First-principles data

The In_Ga-V_Ga associate in wurtzite GaN in P6_3mc, No. 186 (charge state -1, S = 1, approximately Cs symmetry) was studied in r2SCAN on HSE06 geometries, where its summed spin population Σρ(Ga) equals -0.04 electrons, its summed spin population Σρ(In) equals 0.00 electrons and its summed spin population Σρ(N) equals 2.04 electrons.

The Ga_Hf-W_Hf associate in ZrHfO4 in Pc, No. 7 (polar orthorhombic, layer-by-layer Hf/Zr ordering on (001), defect charge -2, total spin 3/2, defect point group ≈ C1) was studied in HSE06, where its summed spin population Σρ(Ga) equals 0.01 electrons, its summed spin population Σρ(Hf) equals 0.02 electrons, its summed spin population Σρ(O) equals 0.62 electrons, its summed spin population Σρ(W) equals 2.21 electrons and its summed spin population Σρ(Zr) equals 0.14 electrons.